With transition-state theory on optB88-vdW//r2SCAN+rVV10, we obtain for the reaction O-[C6H11]* + Ru(EtCp)2 → O-Ru(EtCp)* + [C6H11]EtCp (Ru(EtCp)2 = bis(ethylcyclopentadienyl)ruthenium) at a full inhibitor layer of 3-hexyne (bound by hexyne + H* → C6H11*; 2.5 per nm²), less one molecule per cell, on a-HfO₂ (6.7 OH/nm²) (in-plane cell area 1.19 nm², pressure of the gas 10 Pa) (remark: not checked against measurements; crowded by its periodic images; one patch of a glass that a learned potential made; with estimated vibrations) a log10 of the rate constant of the reaction from the adsorbed state in s⁻¹ (250 °C) of -19.0.
With scalar-relativistic r2SCAN, we obtain for the krypton–antimony neutral-atom pair in isolation (lowest electronic state found, classical scattering, repulsive part of the potential, Kr projectile on a stationary Sb target, lab-frame energy) (remark: not checked against measurements) a nuclear stopping cross section (at 169 eV) of 438 eV Å², a nuclear stopping cross section (at 506 eV) of 802 eV Å², a nuclear stopping cross section (at 1688 eV) of 1470 eV Å² and a nuclear stopping cross section (at 5065 eV) of 2310 eV Å².
With DFT (PBEsol), we obtain for wurtzite GaN alloyed with Y at 25% of the cation sites (zero external stress, single Ga₃₆Y₁₂N₄₈ SQS cell, concerted ferroelectric switching via layered hexagonal geometry) (remark: the same calculation in r2SCAN+rVV10 missed its lab check; real films switch at far lower fields) an intrinsic coercive field from the path's steepest slope (forward) of 26.1 MV/cm and an intrinsic coercive field from the path's steepest slope (backward) of 24.6 MV/cm.
Calculations on a tin atom occupying a silicon lattice site (Sn_{Si}) in sinoite (Si₂N₂O) (lowest formation energy configuration for each q) with HSE06 hybrid DFT (remark: a doubtful state; not checked against measurements) yield a change in formation energy at a hydrostatic volume change of -1.5% (charge -2, Fermi level at the valence band top) of 242 meV, a change in formation energy at a hydrostatic volume change of +1.5% (charge -2, Fermi level at the valence band top) of -222 meV, a change in formation energy at -2% biaxial strain in the (001) plane (charge -2, Fermi level at the valence band top) of 542 meV, a change in formation energy at +2% biaxial strain in the (001) plane (charge -2, Fermi level at the valence band top) of -448 meV, a change in formation energy at -1% strain under uniaxial stress along [100] (charge -2, Fermi level at the valence band top) of 106 meV and a change in formation energy at +1% strain under uniaxial stress along [100] (charge -2, Fermi level at the valence band top) of -116 meV.
Calculations on an isolated pair of neutral Ca and Kr atoms (lowest electronic state found, relative to the separate atoms) with scalar-relativistic r2SCAN (remark: not checked against measurements) yield an interaction energy (2 Å apart) of 4.568 eV, an interaction energy (2.2 Å apart) of 2.333 eV, an interaction energy (2.4 Å apart) of 1.239 eV, an interaction energy (2.6 Å apart) of 0.706 eV, an interaction energy (2.8 Å apart) of 0.438 eV and an interaction energy (3 Å apart) of 0.293 eV.
With r2SCAN meta-GGA, we obtain for decohesion at a (111) layer of copper atoms substituting for aluminum in Al (Fm3̄m) (Cu coverage 3.63 atoms nm⁻² or 1 per 4 primitive 1×1 cells, no net cell charge, cleavage through a 2.30 Å interlayer gap) a traction (at a rigid opening of 2.2 Å) of 2.45 GPa.
With LAK on r2SCAN geometries, we obtain for an O atom (bonded to 1 Ga and 2 Zn at 1.83 to 1.98 Å) in amorphous InGaZnO4 (defect-free, quenched sample 7) (remark: such values missed their lab check; a learned potential made the glass) a quadrupole coupling C_Q of ¹⁷O of 2.43 MHz.
With r2SCAN+rVV10, we obtain for the reaction Zn(CH3)2(g) → ZnCH3* + CH3* (dissociative adsorption; ZnCH3 goes to the P atom and CH3 to the In atom) at two top atoms that surface each other across a trough (bare In and bare P) on clean InP(110) (1.47 nm² cell) a length of the new Zn-P bond in the product of 2.28 Å and a length of the new C-In bond in the product of 2.22 Å.